We ran HSE06 on the SnSi8C (11-20) surface in R3m, rhombohedral (3.8 Å film) and found that its computed electronic band gap is 1.2 eV.
We ran r2SCAN on the MoCu (110) surface in P4/mmm, tetragonal (7.2 Å film) and found that its mean density of states in a window of roughly ±0.2 eV centred on EF is 0.830 states/eV per atom.
When a two-dimensional structure of MoSeTe in P63mc, hexagonal (1 layer) is calculated with LDA, the computed Eg (direct) is 1.297 eV.
We ran PET-OMat-S (machine-learned potential) on the Ca4GeS5 (100) surface in I4, tetragonal (17.7 Å film) and found that its γ_surf is 0.5 J/m2.
We ran r2SCAN+SOC on the IrAg2CuAl4 (11-20) surface in P3m1, trigonal (10.5 Å film) (remark: doubtful: the cells may differ in a second way, such as a distortion that only some of them made, so their differences needn't come from the stated change) and found that its mean density of states in a window of roughly ±0.2 eV centred on EF is 0.330 states/eV per atom.
When the (110) surface of InGaAlP3 in Cmc21 (7.7 Å film) is calculated with r2SCAN, the computed Eg (direct) is 2.298 eV.
When AgCuSb in P4/nmm, tetragonal is calculated with PBEsol, the lowest optical-branch frequency at the BZ center (negative for an imaginary mode) is 53.12 cm-1.
When the (001) surface of Mn6Co5Ni in Immm (6.0 Å film) is calculated with HISS, the computed electronic band gap is 0.0 eV.
We ran SevenNet-0 (machine-learned potential) on Nb on the Hf site (site 2 of 3) in Hf6C5 in R-3m, rhombohedral (1 in 18) (remark: doubtful: it relaxed to a cell whose proportions differ from the given one's by over 8%) and found that its substitution energy E_sub is 0.7 eV.
We ran PBEsol on the (10-11) surface of HfFe6Sn6 in P6/mmm (8.1 Å film) (remark: not the ground state) and found that its electron work function is 4.4 eV.
We ran PBEsol on the neutral Ta self-interstitial in Ta3TiC2Sn2 in P3m1, trigonal (32-atom cell) and found that its mean density of states in a window of roughly ±0.4 eV centred on EF is 0.528 states/eV per atom.
We ran r2SCAN on Fe on the Mn site in Cu2MnZrS4 in Fmm2, orthorhombic (1 in 4) and found that its net spin magnetisation per cell is 1 Bohr magnetons and its highest spin moment of any atom is 4.177 Bohr magnetons.
When Mg2Hg4MnZnTe8 in I-42m, tetragonal is calculated with PBEsol+DMFT, the computed electronic band gap is 0.8 eV.
When Ca6Sn2NF in Fm-3m is calculated with r2SCAN, the optical transition energy (median) is 2.427 eV.
We ran PBEsol on CdSn4Te5 in I4/mmm and found that its lowest optical-branch frequency at the BZ center (negative for an imaginary mode) is 13.14 cm-1.
We ran r2SCAN+SOC on the (100) surface of HfAsP in P4/nmm (14.3 Å film) and found that its electron work function is 4.4 eV.